Computed values

InGaZnO4 (amorphous), reaction Zn-O + H2 → Zn-H + H-O of one molecule with one Zn-O bond, one 2.05-Å bond chosen as typical, the Zn under attack bonded to 5 O, the departing O to 2 In and 2 Zn at 94°, 101° and 118° to that bond, in the reacted structure by r2SCAN+rVV10 (remark: a learned potential made the glass; other bonds change too; reducing the cations instead may be far more favourable) -> Bader charge of the attacked Zn 1.22 e, Bader charge of the leaving O -1.30 e, Bader charge of the molecule's attacking H -0.40 e, Bader charge of the transferred H 0.63 e